## a single Ga adatom on θ-TaN(0001), with a full layer of NH in the places of the next N
rev-vdW-DF2 results
remark: an idealized termination
adatom–N bond length (shortest) at the most stable site: 2.22 Å
elevation above the unadsorbed surface's outermost atom at the energetically lowest site: 0.51 Å
Bader charge at the most stable site: 0.61 e
absolute Hirshfeld spin moment of the adatom at its most stable site: 0.00 Bohr magnetons

## isolated Si adatom on the bare ZrN(100) surface
r2SCAN+rVV10 results
remark: the program warned about an electronic state
adatom–N bond length (shortest) at the most stable site: 1.85 Å
elevation above the unadsorbed surface's outermost atom at the energetically lowest site: 1.63 Å
Bader charge at the most stable site: -0.32 e
absolute Hirshfeld spin moment of the adatom at its most stable site: 0.00 Bohr magnetons